DFT results

Sr₂PbB₃P₃O₁₅ in C2 by DFT (r2SCAN) → calculated band gap 5.59 eV
Cu₅AuAg₂In₆Sn₂ in Fmm2, under biaxial strain of -1.2% in the (010) plane by DFT (r2SCAN) → longest distance from Ag to its first shell of neighbours 3.032 Å, strain normal to the (010) plane 1.314 %